DFT results

rev-vdW-DF2 predicts that an ordered monolayer of the amine C6H7N (R-NH2 → RNH2*, R = phenyl) on bare Cu(100) substrate (5.26 molecules per nm², 2 per cell) (remark: not checked against measurements) has a substrate workfunction (WF) before SAM deposition of 4.81 eV.

rev-vdW-DF2 predicts that the elementary step CH<sub>3</sub>CH<sub>2</sub>O* + * → CH<sub>3</sub>CHO* + H* on Ni(111) has a C-H bond length in the transition state (breaking bond) of 1.54 Å, a magnitude of the TS imaginary frequency with the slab atoms held fixed of 886 cm^-1, a total net Bader charge of the adsorbed species in the TS geometry of -0.48 e and a ZPE correction to E<sub>a</sub>,fwd of -0.19 eV.

r2SCAN meta-GGA predicts that a F interstitial complexed with Mg incorporated on the Zn sublattice in monoclinic InGaZnO<sub>4</sub> (indium gallium zinc oxide) [P2/m] (with its cations ordered, net spin 1 μB at charge 0 and 0 μB at charge -1) (remark: the same atoms are lower as another defect; such barriers missed their lab check, and real ones can be far lower) has a ΔE<sub>b</sub> for electron capture, q = 0 (classical, from potential energy curves along the configuration coordinate) of 0.72 eV.

ωB97X-D3(BJ) gives the transition state for gas-phase oxidative addition of HF to Rh(CH<sub>2</sub>CHCH<sub>2</sub>)(CO)<sub>2</sub> to give RhH(CH<sub>2</sub>CHCH<sub>2</sub>)F(CO)<sub>2</sub> (singlet path) an imaginary frequency ν‡ (absolute value) of 1022 cm^-1 and a sum of Hirshfeld atomic charges Σq over the fragment from reactant 1 of 0.31 e.

r2SCAN meta-GGA predicts that the B-O pair (interstitial B and interstitial O) in Mo [Im-3m] (108-site supercell, 3.54 Å apart, sharing 1 host neighbour, B beside 6 Mo, O beside 5 Mo) has a relaxation volume change ΔV<sub>rel</sub> on pairing of -0.1 Å^3, a maximum host-atom displacement of 0.48 Å, a Bader charge on B of -0.98 e, a d<sub>min</sub>(B-Mo) of 1.97 Å, a Bader charge on O of -1.26 e and a d<sub>min</sub>(O-Mo) of 1.97 Å.

rev-vdW-DF2 predicts that N<sub>2</sub>O on Ru(0001) + 1.9 chd/nm² precoverage (1.59 nm² cell, chd: 1,3-cyclohexadiene) (remark: this method missed its lab check on clean surfaces) has an E<sub>ads</sub> (negative if bound) of -1.60 eV.

r2SCAN meta-GGA predicts that Ca incorporated on the Ga sublattice complexed with Be incorporated on the Ga sublattice in α-GaN (net spin 1 μB at charge +1 and 0 μB at charge 0) (remark: one charge would lose its carrier to a band; from an extrapolated curve; such barriers missed their lab check, and real ones can be far lower) has an electron capture barrier from Marcus theory (initial charge state +1) of 0.91 eV, an E<sub>b</sub>,p (classical, CC diagram, q = 0 before capture) of 0.22 eV and a Marcus barrier for hole capture in charge state 0 of 0.23 eV.

DD-PBE0 on HSE06 geometries predicts that a P monovacancy complexed with C incorporated on the P sublattice in ZB InP (charge +1, spin 1/2, about Cs symmetry, nucleus: P with 4 In at 2.53 to 2.58 Å, 2.53 Å from the atom with the most spin) (remark: this charge is never the stable one; the isotropic part lacks core polarization) has an A<sub>iso</sub>(³¹P) of 23.8 MHz and an anisotropic part of the ³¹P hyperfine tensor, (A∥ − a<sub>iso</sub>)/2 of 13.6 MHz.

RPBE on rescaled r2SCAN geometries gives the V_Ru–S complex in tetragonal RuO<sub>2</sub> (ruthenium oxide) [P4<sub>2</sub>/mnm] (remark: not checked against measurements; run without spin, though r2SCAN would give the crystal moments) a log₁₀ c<sub>v</sub> for 50% S trapping at 100 °C (c<sub>v</sub> in vacancies per host atom) of -50.4, a log₁₀ c<sub>v</sub> for 50% S trapping at 400 °C (c<sub>v</sub> in vacancies per host atom) of -28.3 and a log₁₀ c<sub>v</sub> for 50% S trapping at 800 °C (c<sub>v</sub> in vacancies per host atom) of -18.0.

r2SCAN+rVV10 predicts that the band of the rock of CH3 bonded to N (mixed with the antisymmetric deformation of CH3 bonded to N; the highest in wavenumber of 3 such; one mode per cell) at the reacting site after the step N-Hf(NH2)(NMe2)2* + NH3 → N-Hf(NH2)2(NMe2)* + HNMe2 (earlier: Hf(NMe2)4 binds at N-H and loses NMe2 as HNMe2, then NH3 replaces the grafted group's NMe2 with NH2, releasing HNMe2) on β-Si<sub>3</sub>N<sub>4</sub>(0001) with 6.0 NH<sub>2</sub>/nm² and 6.0 NH/nm² (1.5 nm² cell) (remark: not checked against measurements; the product may have lower forms) has a surface-normal component of the infrared intensity per cell of 5.4 km/mol.

r2SCAN+rVV10//rev-vdW-DF2 gives the elementary step Ir(CH<sub>2</sub>CHCH<sub>2</sub>)(CO)<sub>3</sub>* + O* ⟶ Ir(CH<sub>2</sub>CHCH<sub>2</sub>)(CO)<sub>2</sub>* + CO<sub>2</sub>* on O-precovered Ir(211) at 7.7 O per nm² (1.82 nm² cell) (remark: the same calculation in rev-vdW-DF2 missed its lab check on clean surfaces' barriers; the barrier may be too high, as the path starts above the reactants' lowest state; a lower path, on which other bonds change too, may exist; the clean surface's cell may differ in width) a transition-state energy relative to that on the clean surface, both referenced to the gas phase of 3.26 eV.

HSE06 hybrid DFT gives N at the O site near the SiO<sub>2</sub>-on-GaN polar-face interfaces (1.2 Å into the amorphous SiO2 from interface 2, the N face, (000-1), of GaN against SiO2, at a site bonded to 2 Si) (remark: one site in one model; includes a wider rearrangement of the stack; not converged with the cell's size; this method missed its lab check; includes rebonding) a configuration coordinate displacement ΔQ for the +1/-1 transition of 12.3 amu^½ Å.

r2SCAN+rVV10 + harmonic transition-state theory on rescaled r2SCAN geometries and vibrations predicts that Ar migration by the interstitial mechanism in ScAl [Pm-3m] (under 1 bar of Ar, as if the solution stayed dilute and no compound formed) (remark: not checked against measurements; the whole cell distorts at a saddle, so it may depend much on the cell's size) has a log10 P (permeability in atoms/m/s, T = 100 °C) of -93.6, a log10 P (permeability in atoms/m/s, T = 400 °C) of -44.8 and a log10 P (permeability in atoms/m/s, T = 800 °C) of -22.0.

r2SCAN with HSE06 band edges gives a Mn interstitial in alpha-Ga<sub>2</sub>O<sub>3</sub> [R-3c] (remark: a lower state may be missing; an unsure finite-size correction; such peaks were too low in GaN) a luminescence band maximum for radiative capture of an electron by the defect with charge +4 of 1.81 eV.

HSE06 hybrid DFT gives Mn incorporated on the Si sublattice in zinc-blende SiC (3C polytype, charge 0, spin 3/2, about Cs symmetry, nucleus: Si with 4 C at 1.85 to 1.89 Å, 3.13 Å from the atom with the most spin) (remark: the isotropic part lacks core polarization) a smallest-magnitude principal value of the ²⁹Si hyperfine tensor of -11.8 MHz, a ²⁹Si A-tensor principal component of second-largest magnitude of -12.3 MHz and a ²⁹Si principal hyperfine coupling constant of largest magnitude of -15.0 MHz.

ωB97M-V/SMD//B3LYP-D4 with no outer waters predicts that aqueous [Ba(C2H3O2)(OH)(H2O)4] (roughly capped trigonal prismatic, singlet, ligand bound by 2 carboxyl O; ligand, in any protonation state: acetate) has an IAO charge on Ba of 1.85 e, an intrinsic atomic orbital charge on the acetate ligand of -0.94 e, an average IAO charge per water ligand of -0.05 e, a partial charge on the hydroxide ligand from intrinsic atomic orbital analysis of -0.72 e and an intrinsic atomic orbital (IAO) charge of the most positive hydrogen of 0.426 e.